First-principles data

| compound | case | method | remark | relative energy with respect to the ferroelectric Pca2_1 phase [meV per formula unit] |
|---|---|---|---|---|
| (Lu,Ta)-codoped HfO₂ in the non-polar Pbcn phase, with Lu on 12.5% and Ta on 12.5% of cation sites | cell and ions relaxed to zero stress, single Hf₂₄Lu₄Ta₄O₆₄ SQS cell | r²SCAN | not checked against measurements | 2.0 |